We ran HSE06 ΔSCF on a Si atom (bonded to 3 O at 1.59 to 1.64 Å and 1 F at 1.62 Å; bonded to the added F; 0.5 Å into the amorphous SiO2 from the interface) at an O vacancy with added H and F (charge +2; 0.9 Å into the amorphous InGaZnO4 from the interface) in a stack of a-SiO2 on a-InGaZnO4 (model 2) (remark: atoms' shifts narrowly missed their lab check; one small model of the interface; the frozen core made Si's shifts 12% too large in test molecules) and found that its ΔE_B(Si 2p) relative to the same atom in the defect-free system is 1.72 eV.
We ran PBE0-D3(BJ) on r2SCAN+rVV10 geometries on one CO2 molecule in borosilicate glass (BSG) with 4 B atoms per 15 Si atoms (Si30B8O72 cell) (at one cell's bottleneck, in a ring of 7 Si, 3 B and 10 O atoms, centred 2.44 Å from the nearest atom of the undisturbed glass, closest contact C to O 2.69 Å) (remark: not checked against measurements; the glass is a bond-switching model) and found that its permeation barrier (highest point on the lowest-barrier path through the glass, relative to the free gas) is 0.27 eV and its diffusion barrier (highest point on the lowest-barrier path through the glass, relative to the lowest-energy site) is 0.68 eV.
We ran PBEsol on HSE06 geometries on the O–Ti complex (O_i–Ti_Zr) in baddeleyite (zirconium(IV) oxide) (charge -1, spin 1/2, about C1 symmetry, nucleus: Zr with 8 O at 2.07 to 2.36 Å, 2.2 Å from the atom with the most spin) (remark: this charge is never the stable one) and found that its e²qQ/h (⁹¹Zr) is 17.9 MHz and its ∫(ρ↑ − ρ↓) dV over the atom's Voronoi cell is -0.010 electrons.
When the reactant complex of the gas-phase protolysis Nb(OH)F4 + H2O → Nb(OH)2F3 + HF (singlet) is calculated with r2SCAN-D4//ωB97X-D3(BJ) (remark: not checked against measurements), the H_rel (298 K, separated reactants as zero) is -74.5 kJ/mol.
When the etch step (*NH)SiF3 + HF(g) → *NH2 + SiF4(g) (HF breaking the last Si-N back bond) on α-cristobalite SiO2(101) at a single-silanol coverage of 4.9 groups/nm² (A_cell = 1.63 nm²) is calculated with r2SCAN+rVV10 (remark: the reference surface relaxed to a lower form; the saddle covers only part of the step), the vibrational zero-point correction to ΔE‡ with respect to the pre-reaction adsorption complex is -0.05 eV and the ZPE(TS) − ZPE(separated reactants) is 0.03 eV.
We ran r2SCAN+rVV10 on the clean RuAl(110) surface with an adsorbed Pd_6 cluster (putative global minimum, unreacted with the surface) (remark: this method missed its lab check; the program warned about an electronic state; the slab's magnetism may be an artefact) and found that its E_b = [n E_adatom/slab − E_cluster/slab − (n − 1) E_slab]/n is 0.17 eV, its energy to remove one atom from the cluster as an isolated adatom is 0.22 eV, its binding energy per atom relative to free atoms (positive = bound) is 4.47 eV, its energy to split into supported clusters of 4 and 2 atoms is 0.54 eV and its energy to split into supported clusters of 3 and 3 atoms is 0.54 eV.
When Ca/Nb co-doped tetragonal HfO2 (P42/nmc) with 6.25% Ca and 12.5% Nb on the cation sites (cell and ions relaxed to zero stress, single Hf26Nb4Ca2O64 SQS cell) is calculated with r2SCAN+rVV10 (remark: the tetragonal cell is distorted, and is tetragonal only on average), the mean atomic charge of Nb from Bader analysis is 2.87 e, the mean atomic charge of Hf from Bader analysis is 2.73 e, the mean atomic charge of Ca from Bader analysis is 1.59 e and the mean atomic charge of O from Bader analysis is -1.34 e.
We ran r2SCAN+rVV10 on the reaction Hf-O + NH3 → Hf-NH2 + H-O of one molecule with one Hf-O bond in amorphous-phase HfAl2O5 (at one 1.95 Å bond selected for a low transition-state energy, attacked Hf coordinated by 6 O, leaving O by 1 Al and 1 Hf, Hf–O–Al angle 161°) (remark: a learned potential made the glass; other bonds change too; the attacked bond doesn't fully break; includes a lasting rearrangement of the glass) and found that its zero-point energy (ZPE) contribution to the transition state energy, referenced to the isolated molecule and the empty glass is 0.04 eV and its ΔZPE of reaction (vs. free molecule + bare glass) is 0.14 eV.
When the first transition state in the aqueous cleavage of the Si-F bond of Si(OH)3-F by acid hydrolysis with H3O⁺ (6 further explicit waters, etchant at 1 mol/L, associative path; at this point: Si-O forms) is calculated with ωB97M-V/SMD//B3LYP-D4, the Si(central)–F(leaving) Wiberg index is 0.56, the net atomic charge of the silicon centre from intrinsic atomic orbitals is 1.96 e, the q_IAO(leaving F) is -0.62 e and the Si-O WBO (bond being formed) is 0.22.
We ran r2SCAN-D4//ωB97X-D3(BJ) on the gas-phase dissociative electron attachment e⁻ + SeMe(OtBu) → Se(OtBu) + CH3⁻ (remark: not checked against measurements) and found that its 0 K thermochemical threshold energy is 2.43 eV.
We ran HSE06 on r2SCAN+rVV10 geometries on the Ruddlesden-Popper phase Ba5Zr4O13 (cell relaxed at zero pressure) (remark: not checked against measurements) and found that its ΔE_f relative to 4 perovskite BaZrO3 + 1 rocksalt BaO is -204.9 meV per formula unit.
When an added Si atom (bonded to 4 N at 1.72 to 1.97 Å; 1.6 Å into the Al0.25Ga0.75N from the interface at the metal face (0001) of Al0.25Ga0.75N) at a Ga dangling bond (backed by three N) with Si in place of the Ga (charge +2; 1.6 Å into the Al0.25Ga0.75N from the interface at the metal face (0001) of Al0.25Ga0.75N) in a stack of Al0.25Ga0.75N with SiO2 films on its polar faces is calculated with HSE06 ΔSCF (remark: atoms' shifts narrowly missed their lab check; one small model of the interface; the frozen core made Si's shifts 12% too large in test molecules; includes this model's interface dipole), the Si 2p chemical shift from the average binding energy in the bulk-like region of the amorphous SiO2 in the absence of the defect is 0.65 eV.
We ran DFT (r2SCAN) on the vacancy–Hf complex (V_O–Hf_Al) in θ-aluminum(III) oxide (energetically preferred configuration in each charge state) (remark: not checked against measurements) and found that its relaxation volume at charge +1, Fermi level at the top of the valence band is 7.1 Å³, its relaxation volume ΔV_rel of the +1 charge state, Fermi energy at the conduction band edge is 14.2 Å³, its strain derivative of the defect formation energy, dE_f/dε, for biaxial tension in the (001) plane, q = +1, E_F at the VBM is -130 meV/% and its dE_f/dε (uniaxial stress ∥ [100], tensile ε > 0, q = +1, E_F = E_VBM) is -32 meV/%.
We ran r2SCAN+rVV10 on Si-doped monoclinic Hf0.75Zr0.25O2 (P21/c) with 3.12% of cation sites substituted (cell and ions relaxed to zero stress, single Hf23Zr8SiO64 SQS cell) (remark: not checked against measurements) and found that its energy relative to the polar orthorhombic Pca2_1 phase is -39.2 meV per formula unit.
We ran r2SCAN+rVV10 on zincblende Al0.75Sc0.25N with 2.08% of the anion sites occupied by P (cell and ions relaxed to zero stress, single Al36Sc12PN47 SQS cell) and found that its unit-cell volume per cation site is 22.95 Å³.
We ran hybrid DFT (HSE06) on C on N's site in Si2N2O (Cmc21) (net spin 0 μB at charge +1 and 1 μB at charge 0) and found that its total mass-weighted distortion ΔQ (+1/0) is 1.24 amu^½ Å and its maximum atomic displacement between charge states +1 and 0 is 0.16 Å.